Simulation summary

WC run on AsIn₃PSb (Cm), (010)-oriented surface, 8.7 Å thick finished: ionization potential = 4.82 eV